{"formula": "SiO2(101) (α-cristobalite, 4.9 single silanols/nm²)", "case": "band of the umbrella of CH3 bonded to C (one mode per cell) at the reacting site after the step O-H* + Hf(MeCp)2Me(OMe) → O-Hf(MeCp)Me(OMe)* + MeCpH, computational cell 1.6 nm² in area", "xc": "r²SCAN+rVV10", "remark": "not checked against measurements; the product may have lower forms", "integrated IR absorption intensity per cell, polarised along the surface normal [km/mol]": 0.2}